Computed values

| Crystal | Symmetry | System | Functional | Remark | Result |
|---|---|---|---|---|---|
| antimony(III) telluride (Sb2Te3) | - | nanosheet | WC | - | ionization potential (IP) 4.89 eV |
| C2H12Ga2N2 | P2_1/c, monoclinic | at a pressure of 0.5 GPa | TASK | - | theoretical band-gap energy 6.56 eV |
| Pt2SSeTe2 | R3m, rhombohedral | - | r2SCAN meta-GGA | doubtful: it includes the strain energy of another functional's geometry | heat of formation -0.04 eV per atom |
| Zr4PSe5 | C2/m, monoclinic | +2.4% equibiaxial strain in (001), other strain components zero | r2SCAN+D3(BJ)-ATM+SOC | doubtful | density of states N(E) averaged over approximately EF ± 0.2 eV 0.365 states/eV per atom |